Calculated properties

Formula & Case & Theory & Remark & Result \\
\hline
an O vacancy in amorphous Ga-Zn oxide (Ga:Zn = 5:1) & 174-atom sample no. 4 & HSE06 + transition-state theory with r2SCAN prefactors & a learned potential made the glass; not checked against measurements; corrected for the glass's own relaxation & log10 of the defect diffusivity in cm²/s, charge +2, 100 °C -23.6; log10 of the defect diffusivity in cm²/s, charge +2, 200 °C -18.9; log10 of the defect diffusivity in cm²/s, charge +2, 300 °C -15.9; log10 of the defect diffusivity in cm²/s, charge +2, 400 °C -13.8 \\
interstitial hydrogen in amorphous indium gallium magnesium oxide (In:Ga:Mg = 1:1:1) & structure 5, 154 atoms per cell & HSE06 (relaxed in HSE06) + transition-state theory with r2SCAN prefactors & a learned potential made the glass; the activation energy is too high, to judge by measurements on In-Ga-Zn oxides & log10 of the defect diffusivity in cm²/s, charge +1, 100 °C -26.2; log10 of the defect diffusivity in cm²/s, charge +1, 200 °C -20.6; log10 of the defect diffusivity in cm²/s, charge +1, 300 °C -16.9; log10 of the defect diffusivity in cm²/s, charge +1, 400 °C -14.4 \\